compound & space group & method & remark & Ta4Mo3Ir–Ta4Re3Ir mixing energy (Pmmm endmembers as reference) [meV atom⁻¹] \\
\hline
Ta4ReMo2Ir & Pmmm & LDA & doubtful: the cell and its end members may not have kept one structure & -36.75 \\